DFT results

| crystal | symmetry | case | method | remark | result | expt. |
|---|---|---|---|---|---|---|
| Rb2CoNi2S4 | Fmmm | - | r²SCAN+rVV10 | - | calculated largest energy gap near the Fermi level 0.532 eV; calculated energy gap between occupied and unoccupied states 0.532 eV | - |
| Cs2SnSb2 | C2/c | Si_Sb center, 1/12 substitution | GGA-PBEsol | doubtful | calculated largest energy gap near the Fermi level 0.331 eV | - |
| MnGaAlO4 | Cmcm | neutral Ga_Mn center, simulation box of 28 atoms | B1WC | not the ground state; doubtful: the moment doesn't fit the electron count, so bands are partly filled on this k-mesh | calculated largest energy gap near the Fermi level 1.117 eV; calculated energy gap between occupied and unoccupied states 0.000 eV; net spin magnetisation per cell 15 Bohr magnetons; largest on-site spin moment 4.569 Bohr magnetons | - |
| In2S2Se | I41md | Po_S center, 1/16 substitution | TM | - | calculated largest energy gap near the Fermi level 1.656 eV; calculated energy gap between occupied and unoccupied states 1.656 eV | - |
| Ti2Si3C5 | I-4m2 | - | HSE | - | calculated largest energy gap near the Fermi level 1.076 eV; calculated energy gap between occupied and unoccupied states 1.076 eV | - |
| CaGaAlS4 | Cmcm | neutral V_S center (4-fold site), simulation box of 56 atoms | HSE | - | calculated largest energy gap near the Fermi level 2.490 eV; calculated energy gap between occupied and unoccupied states 2.490 eV | - |
| Cd2HgSe3 | R3 | neutral V_Cd center (site 2 of 2), simulation box of 24 atoms | HSE | doubtful | calculated largest energy gap near the Fermi level 0.849 eV; net spin magnetisation per cell 0.250 Bohr magnetons; largest on-site spin moment 0.035 Bohr magnetons | - |
| Fr2MnCl4 | I4/mmm | - | HSE | - | calculated largest energy gap near the Fermi level 5.098 eV; calculated energy gap between occupied and unoccupied states 5.098 eV; largest on-site spin moment 4.551 Bohr magnetons | - |
| cubic zirconium pyrovanadate | Pa-3 | - | r²SCAN+D3(BJ)-ATM | - | calculated largest energy gap near the Fermi level 2.992 eV; calculated energy gap between occupied and unoccupied states 2.992 eV | optical gap = 2.05 eV (ceramic, 298 K, UV-vis absorption) |
| Cs2CaMnF6 | Fm-3m | - | DD-r²SCANH | - | calculated largest energy gap near the Fermi level 8.986 eV; calculated energy gap between occupied and unoccupied states 8.986 eV; largest on-site spin moment 4.554 Bohr magnetons | - |
| NaBi2TaO6 | R3 | neutral V_O center (2-fold site), simulation box of 40 atoms | HSE | - | calculated largest energy gap near the Fermi level 2.023 eV; calculated energy gap between occupied and unoccupied states 2.023 eV | - |
| Mg2CdHg4Te7 | R3m | neutral Hg vacancy (site 4 of 4), 42-atom cell | HSE | doubtful: the run may have ended in a false, metastable or unconverged electronic or spin state | calculated largest energy gap near the Fermi level 0.279 eV; calculated energy gap between occupied and unoccupied states 0.000 eV | - |